First-principles data

tetragonal rubidium lanthanum iridium oxide (RbLaIrO4) (I4mm, No. 107) by DFT-r2SCAN (remark: doubtful: it includes the strain energy of another functional's geometry) => ΔE_f -2.0 eV atom⁻¹
trigonal Mo5S4Se6 (P-3m1, No. 164) by PET-OMat-S (machine-learned potential) (remark: doubtful: it includes the strain energy of another functional's geometry) => ΔE_f -0.5 eV atom⁻¹
cubic BaSrTiNbO6 (F-43m, No. 216) by DFT-PBEsol => ΔE_f -3.2 eV atom⁻¹
orthorhombic Ir-Ag compound IrAg (Cmmm, No. 65) by DFT (LDA) (remark: doubtful: it includes the strain energy of another functional's geometry) => ΔE_f 0.4 eV atom⁻¹
cubic PbHfO3 (Pm-3m), started as Pmmm by DFT (LDA) => ΔE_f -2.9 eV atom⁻¹
cubic Pb4Se3S (Pm-3m, No. 221) by BLYP (remark: doubtful: it includes the strain energy of another functional's geometry) => ΔE_f -0.6 eV atom⁻¹
tetragonal zinc mercury sulfide (Zn4HgS5) (I-4m2, No. 119) by DFT (LDA) (remark: doubtful: it includes the strain energy of another functional's geometry) => ΔE_f -0.7 eV atom⁻¹
trigonal indium aluminum nitride (InAlN2) (P3m1, No. 156) by DFT-PBE (remark: doubtful: it includes the strain energy of another functional's geometry) => ΔE_f -0.5 eV atom⁻¹